{"compound": "SiH3(NiPr2) on the bare (10-10) surface of wurtzite ZnO", "system": "adsorbed without dissociation, 0.75/nm²", "method": "r2SCAN+rVV10", "remark": "at best metastable, as a reacted form is lower in r2SCAN+rVV10", "shortest adsorbate–surface N–Zn distance [angstrom]": 2.20, "maximum adsorption-induced Si–N bond length change [angstrom]": 0.064, "maximum adsorption-induced C–N bond length change [angstrom]": 0.054, "maximum adsorption-induced Si–H bond length change [angstrom]": 0.018}